Simulation summary

formula & symmetry & method & net magnetic moment [μB per atom] \\
\hline
BiGdO$_{4}$ & P2$_{1}$/c & BEEF-vdW & 1.17 \\